Compound  System  Method  Remark  Result
free-standing (110) slab of polar orthorhombic (Pca21) HfO2 with 8 cation layers  P ∥ c, 3 × (O → 2 F) per face, 36 Å² cell  r²SCAN+rVV10  not checked against measurements; it may have no barrier to the lower form; only metastable  average surface M–O_3c bond length 2.05 angstrom; average Bader charge of 3-fold coordinated surface O -1.29 e
a free-standing (100) film of 8 cation layers cut from tetragonal (P42/nmc) Hf0.5Zr0.5O2  indexed on a 3.6 × 3.6 × 5.2 Å cell, Hf and Zr in alternate planes, with 3 H2O taken up on each face per 37 Å² cell  r²SCAN+rVV10  not checked against measurements; it may have no barrier to the lower form; only metastable  average surface M–O_3c bond length 2.11 angstrom; average Bader charge of 3-fold coordinated surface O -1.32 e; mean OH–cation bond distance for surface OH with 1 cation neighbour 2.05 angstrom; avg. OH Bader charge (at the surface, bound to 1 cation) -0.69 e; avg. M–OH bond length (surface OH, bound to 2 cations) 2.23 angstrom; average Bader charge of surface OH bonded to 2 cations -0.71 e
a free-standing (101) film of 8 cation layers cut from polar orthorhombic (Pca21) ZrO2  polar axis c, with 3 H2O taken up on each face per 37 Å² cell  r²SCAN+rVV10  not checked against measurements; it may have no barrier to the lower form; only metastable  mean M–(μ_3-O) bond distance on the face with negative bound charge 2.11 angstrom; average Bader charge of O bonded to 3 cations at the negative polar face -1.32 e; average bond length of OH coordinated to 1 cation on the negatively polarized surface 2.07 angstrom; average Bader charge of OH coordinated to 1 cation on the negatively polarized surface -0.67 e; average cation–OH bond length for 2-fold coordinated OH on the negative polar surface 2.17 angstrom; avg. Bader partial charge of OH (bound to 2 cations, negative polar surface) -0.69 e